DFT results

| crystal | space group | system | theory | remark | result |
|---|---|---|---|---|---|
| In2Ga3As4Sb | F222 | Zn substituting for In, 1 in 6 | LDA | doubtful: it includes the strain energy of another functional's geometry | substitutional energy 0.0 eV |
| tetragonal Rh₂CaGe₂ | I4/mmm | Hf dopant on a Ca site, 1 of 5 replaced | rev-vdW-DF2 | doubtful: it includes the strain energy of another functional's geometry | substitutional energy 1.5 eV |
| monoclinic LaInO₃ (lanthanum indium oxide) | P2₁/m | (010)-oriented surface, 8.2-Å-thick slab | PBEsol | - | ionisation energy 5.3 eV |
| orthorhombic VZnO₃ | Cmcm | - | AM05+U | - | calculated HOMO-LUMO energy gap ΔE_HL 2.338 eV |
| ZnAl5S8 | I-4m2 | neutral Zn-on-S antisite (next to 3 Al and 1 Zn), 28-atom cell, from the pure elements | BEEF-vdW | doubtful: it includes the strain energy of another functional's geometry | defect formation enthalpy ΔH_f 4.2 eV |
| HfTa3Mn2Au18 | I4mm | - | PBEsol | - | average volume per atom 17 Å³/atom |
| monoclinic MgK₂GeS₄ | C2 | In dopant on a Ge site, 1 of 4 replaced | PBEsol | - | lattice parameter a 9.777 Å; unit cell dimension b 8.314 Å; c lattice constant 7.073 Å; average bond length at the dopant site (4 nearest neighbors) 2.444 Å; relative change in volume per atom 1.274 % |
| orthorhombic Zn₄BeSe₃Te₂ | Imm2 | (100)-oriented surface, 6.1-Å-thick slab | r²SCAN+SOC | doubtful: it includes the strain energy of another functional's geometry | E_surf 0.4 J/m² |
| tetragonal ScCaSb | I4/mmm | - | mBEEF | - | DOS near E_F (about ±0.2 eV) 1.019 states/eV per atom |
| trigonal PtScMg | P31m | Au dopant on a Pt site (next to 6 Mg and 3 Sc), 1 of 18 replaced | PBEsol | - | DOS near E_F (about ±0.4 eV) 0.772 states/eV per atom |
| orthorhombic Ga₃Zn₄Ba₂Ge | C222 | neutral Ga vacancy (5-fold site), 30 atoms per supercell, pure elements as reference | PET-MAD-S 1.6 (machine-learned potential) | - | defect formation enthalpy ΔH_f 1.4 eV |
| PrZnSbO | P4/nmm | neutral O vacancy, 32-atom cell | MVS | - | total magnetization of the cell 18 μB |